DFT results

With hybrid DFT (HSE06), we obtain for a substitutional platinum impurity complexed with an interstitial carbon atom (Pt_Si–C_i) in elemental silicon-I (charge +1, spin 1/2, about Cs symmetry, nucleus: Si with 1 C at 1.81 Å and 3 Si at 2.34 to 2.39 Å, 1.81 Å from the atom with the most spin) (remark: the isotropic part lacks core polarization) a ²⁹Si Fermi contact term of 30.3 MHz and a silicon-29 dipolar hyperfine coupling constant (A∥ − A_iso)/2 of 0.81 MHz. With PBEsol on HSE06 geometries, we obtain for a vacancy of C next to a vacancy of Si in 4H-SiC (space group P63mc) (4H polytype, charge -3, spin 1/2, on the hexagonal site of C and the quasi-cubic site of Si, about Cs symmetry, nucleus: Si with 4 C at 1.87 to 1.90 Å, 6.2 Å from the atom with the most spin, mean of 2 alike) (remark: the isotropic part lacks core polarization) a ²⁹Si Fermi contact term of -17.0 MHz and a silicon-29 dipolar hyperfine coupling constant (A∥ − A_iso)/2 of -1.15 MHz. With r2SCAN on HSE06 geometries, we obtain for an interstitial carbon atom (C_i) in β-trisilicon tetranitride (charge +1, spin 1/2, about C1 symmetry, nucleus: Si with 4 N at 1.71 to 1.89 Å, 2.74 Å from the atom with the most spin) (remark: the isotropic part lacks core polarization) a ²⁹Si Fermi contact term of -56.5 MHz and a silicon-29 dipolar hyperfine coupling constant (A∥ − A_iso)/2 of -2.82 MHz. With r2SCAN on HSE06 geometries, we obtain for a vacancy of Si in ZrSiO4 (space group I41/amd) (charge -3, spin 1/2, about Cs symmetry, nucleus: Si with 4 O at 1.62 to 1.63 Å, 3.74 Å from the atom with the most spin) (remark: this charge is never the stable one; the isotropic part lacks core polarization) a ²⁹Si Fermi contact term of -26.8 MHz and a silicon-29 dipolar hyperfine coupling constant (A∥ − A_iso)/2 of -2.91 MHz.